formula	case	method	remark	E$_{ads}$ for reactive adsorption from the gas phase (negative if exothermic) [eV]
Zr(NMe2)4 adsorbed on α-cristobalite SiO2(101) with 4.9 F per nm²	coverage 0.61 per nm², reacted: split into ZrC6H18N3F (with F from the surface, on O and Si) and C2H6N (on Si), 1 Zr-N bond opened	RPBE-D3//r²SCAN+rVV10	not checked against measurements; other products may be lower	-0.78
ZrCl4 adsorbed on bare amorphous HfO2	coverage 0.84 per nm², reacted: split into ZrCl3 (on Hf and O) and Cl (on Hf), 1 Zr-Cl bond opened	rev-vdW-DF2//r²SCAN+rVV10	not checked against measurements; one small patch, and a learned potential made the glass; other products may be lower	-3.43
Si$_{2}$H$_{6}$/GaN(10$\bar{1}$0) adsorption system with a bare substrate	coverage 1.01 per nm², reacted: split into Si2H4 (on N) and 2 × H (on Ga), 2 Si-H bonds opened	HSE06-D3//r²SCAN+rVV10	not checked against measurements; other products may be lower	-4.71